At the PET-OMAD-S+D3(BJ) (machine-learned potential) level, Ag2CdSiS4 (Pmn21) (+0.8% biaxial strain in the (010) plane) shows a lowest zone-centre optic mode frequency (negative when imaginary) of 34.35 cm^-1.

According to PBEsol+U, Cu6S2Se (I4/mmm) has a lowest zone-centre optic mode frequency (negative when imaginary) of 35.13 cm^-1.

At the r²SCAN level, Hf2ZrTiO8 (Cmm2) (-1.2% biaxial strain in the (001) plane) shows a lowest zone-centre optic mode frequency (negative when imaginary) of 78.41 cm^-1, an ε_∞ (isotropic average) of 5.044 and a n_avg (long-wavelength limit, mean over directions) of 2.246.

At the PET-OMAD-S (machine-learned potential) level, Hg2AgInSe4 (I-42m) shows a lowest zone-centre optic mode frequency (negative when imaginary) of 21.25 cm^-1, a mean κ_lat (T = 300 K) of 0.551 W/(m K), a lattice contribution to the thermal conductivity normal to the c axis at room temperature of 0.578 W/(m K), a c-axis lattice thermal conductivity at room temperature of 0.498 W/(m K) and a direction-averaged lattice contribution to the thermal conductivity at room temperature with every element isotopically pure of 0.552 W/(m K).

According to PBEsol, RbKNa2SeS (Imm2) has a lowest zone-centre optic mode frequency (negative when imaginary) of 51.68 cm^-1, an ε_∞ (isotropic average) of 3.813 and a n_avg (long-wavelength limit, mean over directions) of 1.953.

At the MACE-MPA-0 (machine-learned potential) level, silver gallium telluride (I-42d) (-2.25% uniaxial strain along [110], other dimensions held) shows a lowest zone-centre optic mode frequency (negative when imaginary) of 32.21 cm^-1.

At the r²SCAN level, Zr2CoSi2 (C2/m) (+1.6% uniaxial strain along [010], other dimensions held) shows a lowest zone-centre optic mode frequency (negative when imaginary) of 124.2 cm^-1.

At the HSE06+D3 level, C2HgN2S2 (P21/c) shows a lowest zone-centre optic mode frequency (negative when imaginary) of 17.55 cm^-1.